Within optB88-vdW on rev-vdW-DF2 geometries, an ordered monolayer of the sulfonic acid C6H6O3S (R-SO3H → RSO3* + ½ H2, R = phenyl) on pristine Ni(111) (2-molecule cell, 3.85 molecules/nm²) (remark: not checked against measurements; uncertain by about 0.2 μB) is found to have a change in the ferromagnetic slab's spin magnetic moment on monolayer formation of 0.2 μB per molecule.